Calculations on polar orthorhombic ZrO₂ (space group Pca2_1) with 6.25% of the cations replaced by Ba and 6.25% by W (cell and ions relaxed to zero stress, single Zr₂₈Ba₂W₂O₆₄ SQS cell) with DFT-PBEsol (remark: not checked against measurements; uncertain, as one strain is very soft) yield a BH of 151 GPa and a Hill average of the shear modulus, μH of 75 GPa.